{"compound": "CaSnSeS", "space_group": "I-4m2, tetragonal", "method": "r2SCAN", "excess enthalpy over a mechanical mixture of P4/mmm CaSnS2 and P4/mmm CaSnSe2 [meV per atom]": 9.125}